DFT results

zinc blende AlAs, point defect P(i) by DFT (r2SCAN) (remark: the guest may have taken a host atom's site) -> nearest-neighbour P–Al distance, charge state +3 2.43 angstrom